- free-standing 2H-MoSe₂ monolayer with an adsorbed Co atom: r2SCAN+rVV10 + spin-orbit coupling (remark: such values missed their lab check) transition level ε(0/+) measured from the VBM 0.68 eV, transition level ε(0/+) measured down from the CBM 0.78 eV, Fermi-level position of the +1/0 charge-state transition, with the vacuum level as zero -4.80 eV, transition level ε(−/0) measured from the VBM 1.50 eV, transition level ε(−/0) measured down from the CBM -0.04 eV, Fermi-level position of the 0/-1 charge-state transition, with the vacuum level as zero -3.98 eV